Simulation summary

compound & symmetry & theory & remark & highest zone-center phonon [cm-1] \\
\hline
Br6CaCsSb & P312, no. 149 & GGA-PBEsol & without LO-TO splitting & 215 \\